Computed values

1. methylated amorphous SiO2 (a model of SiOCH), with 2.8 Si-CH3 and 1.4 OH per nm², carrying the product of Mo(CO)6 → Mo(CO)5* + CO, reaction Mo(CO)5* + H2 → Mo(CO)4(H2)* + CO, 1.45 nm² cell: r2SCAN+rVV10 (remark: one patch of a glass that a learned potential made; the slab may have a lower form) bond distance of the new Mo-H bond in the final state 1.98 angstrom
2. O-bound tris(dimethylamido)molybdenum fragment from the reaction of Mo(NMe2)4 with surface O-H (byproduct HNMe2) on amorphous HfO₂ having 6.7 OH per nm², reaction Mo(NMe2)3* + H2 → MoH(NMe2)2* + HNMe2, A = 1.19 nm² per cell: r2SCAN+rVV10 (remark: one patch of a glass that a learned potential made; the precursor's own reaction is doubtful) bond distance of the new Mo-H bond in the final state 1.80 angstrom